| crystal | symmetry | theory | remark | energy of mixing ΔE_mix (reference states: MoTe2 and WTe2, both in space group P21/m) [meV/atom] |
|---|---|---|---|---|
| Mo3WTe8 | Pm | OFR2 | doubtful: it includes the strain energy of another functional's geometry | -0.069 |